First-principles data

Q: What does GGA-PBE give for karrooite (MgTi2O5) (space group Cmcm) (remark: doubtful)?
A: The mean electron mass is 1.76 electron masses.

Q: What does GGA-PBEsol give for CoNiAl2 (space group P4/mmm, No. 123)?
A: The density of states within about 0.2 eV of the Fermi level is 0.567 states/eV per atom and the mean Fermi velocity is 3.842 10⁵ m/s.

Q: What does r2SCAN meta-GGA give for an atomically thin sheet of NbW2S5Se (uniaxial Δa/a_0 = +3%, with a the shortest lattice vector) (remark: doubtful)?
A: The work function is 5.95 eV.

Q: What does r2SCAN+SOC give for rock-salt InN (space group Fm-3m, No. 225)?
A: The shear modulus (Hill average) is 111.2 GPa, the Young's modulus (Hill average) is 279.3 GPa, the elastic constant C11 is 300.5 GPa, the elastic constant C12 is 135.0 GPa and the elastic constant C44 is 135.6 GPa.

Task: estimate the PBEsol+D3 result for Li5ClBr4 (space group I4/mmm).
Answer: mean electron mass 0.32 electron masses

Task: estimate the HSE06@PBE result for rutile-type ZnF2.
Answer: calculated smallest direct gap 5.997 eV
Measurements on ZnF2 (P42/mnm) find a band gap of 7.0 eV.

Q: What does DFT-LDA give for MoAg (space group Cmmm, No. 65) (uniaxial strain ε = +1% along [001]) (remark: doubtful)?
A: The mean Fermi velocity is 4.986 10⁵ m/s.

Q: What does r2SCAN+D3(BJ) give for NbReS2Se2 (space group P-6m2, No. 187)?
A: The lattice constant a is 3.350 Å, the lattice constant c is 12.29 Å, the density is 6.966 g/cm³, the mean distance to the nearest neighbour is 2.489 Å, the shortest distance from S to its first shell of neighbours is 2.405 Å and the longest distance from S to its first shell of neighbours is 2.405 Å.

Task: estimate the GGA-PBE result for CoPtFe (space group I4mm, No. 107).
Answer: density 13.19 g/cm³, mean distance to the nearest neighbour 2.510 Å, lattice constant a 2.766 Å and mean distance from the Fe site to its 12 nearest neighbours 2.625 Å

Task: estimate the GGA-PBE result for HfPtSi4 (space group Amm2, No. 38).
Answer: calculated band gap 0.00 eV

Q: What does PET-OMat-S (machine-learned potential) give for FeTaO2S2 (space group P2/m, No. 10)?
A: The shear modulus (Hill average) is 48.26 GPa, the Young's modulus (Hill average) is 126.5 GPa, the highest zone-centre vibration of the computed cell is 650.9 cm⁻¹, the Poisson's ratio (Hill average) is 0.310, the longitudinal speed of sound in a polycrystal is 5.396 km/s and the transverse speed of sound in a polycrystal is 2.831 km/s.

Task: estimate the optB88-vdW result for GaAl2BN4 (space group Pmm2, No. 25) (at a pressure of 4 GPa).
Answer: calculated smallest direct gap 2.567 eV

Q: What does DFT-LDA give for CuCoPtNi (space group Pmmm, No. 47) (-1.5% biaxial strain parallel to (100))?
A: The calculated band gap is 0.00 eV.

Q: What does DFT-LDA give for TiSi (space group Cmmm, No. 65) (+1% biaxial strain parallel to (001))?
A: The density of states within about 0.2 eV of the Fermi level is 0.538 states/eV per atom, the energy relative to the unstrained cell is 1.952 meV/atom and the mean in-plane stress, positive in tension is 2.175 GPa.

Q: What does LDA (VWN) give for SnSbF (space group P-6m2) (at 8 GPa)?
A: The density of states within about 0.2 eV of the Fermi level is 0.425 states/eV per atom and the mean Fermi velocity is 7.554 10⁵ m/s.

Q: What does r2SCAN meta-GGA give for an atomically thin sheet of InTe?
A: The energy of formation is -0.47 eV per atom.

Task: estimate the r2SCAN meta-GGA result for InGaO3 (space group R32, No. 155).
Answer: bulk modulus 202 GPa

Q: What does DFT-LDA give for Co2Pd (space group P-3m1, No. 164) (uniaxial strain ε = -0.75% along [0001])?
A: The net moment is 1.24 μB per atom.

Q: What does PET-MAD-S 1.6 (machine-learned potential) give for MoNbSi4 (space group Amm2, No. 38) (remark: doubtful: it relaxed to a cell whose proportions differ from the given one's by over 8%)?
A: The lowest optical phonon at the zone centre (negative if imaginary) is 136.7 cm⁻¹.

Q: What does GGA-PBE give for lonsdaleite (C) (space group P63/mmc, No. 194)?
A: The elastic constant C33 is 1292 GPa, the elastic constant C44 is 458.2 GPa, the Poisson's ratio (Hill average) is 0.070, the Vickers hardness (empirical estimate) is 79.07 GPa, the longitudinal speed of sound in a polycrystal is 18.02 km/s and the transverse speed of sound in a polycrystal is 12.25 km/s.
As measured, C (diamond, Fd-3m) has a Poisson's ratio of 0.07 (298 K), a Knoop hardness of 7000 kgf/mm² (298 K), a longitudinal speed of sound of 18350 m/s (293 K) and a transverse speed of sound of 12.3 km/s (derived from measured elastic constants).

Task: estimate the MACE-MPA-0+D3(BJ) (machine-learned potential) result for Cs2ZnS2O6 (space group R-3m, No. 166).
Answer: shear modulus (Hill average) 17.01 GPa, Young's modulus (Hill average) 45.50 GPa, elastic constant C11 95.69 GPa, elastic constant C12 64.29 GPa, elastic constant C13 24.86 GPa and elastic constant C33 48.10 GPa

Task: estimate the GGA-PBE result for Mo4Te3 (space group R-3m, No. 166) (+0.8% biaxial strain parallel to (0001)).
Answer: lattice constant a 3.334 Å, lattice constant c 44.35 Å, density 8.946 g/cm³, mean distance to the nearest neighbour 2.671 Å, shortest distance from Te to its first shell of neighbours 2.717 Å and longest distance from Te to its first shell of neighbours 3.334 Å

Task: estimate the r2SCAN meta-GGA result for L12 YAl3 (space group Pm-3m).
Answer: volume 19.1 Å³ per atom

Q: What does GGA-PBE give for Pd2NBr (space group P42, No. 77)?
A: The energy of formation is 0.38 eV per atom.

Q: What does GGA-PBE give for Tm4NiCd (space group F-43m, No. 216)?
A: The volume is 24.6 Å³ per atom.

Task: estimate the PW91 result for Sc3InN4 (space group C2/m, No. 12) (C2/m atomic arrangement with 46% mixed pairs) (remark: doubtful: it includes the strain energy of another functional's geometry).
Answer: energy relative to the C2/m order with 42% unlike pairs 11.04 meV/atom

Task: estimate the optB86b-vdW result for Sr2LaTaAs4 (space group C2/m, No. 12) (uniaxial strain ε = +1% along [010]).
Answer: density of states within about 0.2 eV of the Fermi level 0.210 states/eV per atom, energy relative to the unstrained cell 0.646 meV/atom and uniaxial stress, positive in tension 0.776 GPa

Task: estimate the Stillinger-Weber (force field) result for Cd2HgZnTe4 (space group P3m1, No. 156) (P3m1 atomic arrangement with 30% mixed pairs).
Answer: elastic Debye temperature 178.0 K

Task: estimate the PET-OMAD-S (machine-learned potential) result for Ag3In3BiSb (space group Pmm2).
Answer: volume 23.4 Å³ per atom

Task: estimate the rev-vdW-DF2 result for Ge2InSbTe5 (space group P3m1).
Answer: volume 31.0 Å³ per atom

Task: estimate the PET-OMAD-S (machine-learned potential) result for GaAlSb2 (space group Cm, No. 8) (-1% biaxial strain parallel to (001)).
Answer: volume 22.6 Å³ per atom

Q: What does GGA-PBEsol give for ScGaO3 (space group Pnma, No. 62)?
A: The energy of formation is -2.75 eV per atom.